First-principles data

KNi2Sb2P2 (space group Immm) by PBEsol => cell volume per atom 22.1 Å³/atom
Mg3ZnIn4As4Se4 (space group R3m) by SOGGA => cell volume per atom 26.7 Å³/atom